First-principles data

Compound & Symmetry & Method & Electronic density of states near the Fermi level (within about 0.2 eV) [states/eV per atom] \\
\hline
Mg$_3$AuZn$_2$ intermetallic & P4/mmm & WC & 0.285 \\